r2SCAN meta-GGA run on ScRhAl (Pnma) finished: calculated bandgap = 0.00 eV
r2SCAN meta-GGA run on Ni2Pd6Au3 (P-1) finished: calculated bandgap = 0.00 eV
HSE06 hybrid DFT run on ordered LiGa0.5Al0.5O2 (Pmn21) finished: calculated bandgap = 5.73 eV
HSE06 hybrid DFT run on trigonal Fe3B7O13I boracite finished: calculated bandgap = 4.06 eV